Simulation summary

gas-phase dissociative ionization e⁻ + Se(NH2)(OiPr) → Se(NH2)⁺ + OiPr + 2 e⁻
functional: ωB97M-V//ωB97X-D3(BJ)
remark: not checked against measurements; spin-contaminated
thermodynamic threshold (T = 0 K): 10.79 eV